Simulation summary

AuC₂N₃ in Cmcm / rev-vdW-DF2 (remark: doubtful) / mh* (harmonic average over directions) 0.867 mₑ
Co₂YMg₂ in I4/mmm / PBEsol / elastic tensor component C13 55.70 GPa / elastic tensor component C33 127.0 GPa / elastic tensor component C44 23.59 GPa / largest atomic spin magnetic moment 0.285 μ_B / ν (Hill average) 0.333 / longitudinal sound speed in the polycrystalline material 4.851 km s⁻¹
Ru₂Mo₂W in Fmm2 / SevenNet-l3i5 (machine-learned potential) / ω_max(Γ) of the simulation cell 208.1 cm^-1
GaB₂P₃ in Imm2 / PBEsol / me* 0.32 mₑ